Calculated properties

crystal; space group; case; method; remark; relaxation volume ΔV_rel of the -2 charge state, Fermi energy at the valence band edge [Å³]; relaxation volume ΔV_rel of the -2 charge state, Fermi energy at the conduction band edge [Å³]; biaxial strain coefficient of the formation energy ((001) plane, tensile strain positive) in charge state -2, Fermi energy at the valence-band maximum [meV/%]; strain derivative of the defect formation energy under uniaxial tension along [100], charge state -2, Fermi level at the VBM [meV/%]
β-gallia; #12; Mg–Zn complex (Mg_Ga–Zn_Ga), lowest-energy structure taken separately for each charge; r2SCAN meta-GGA; "the pair may not be bound; not checked against measurements"; 6.6; -7.8; -110; -29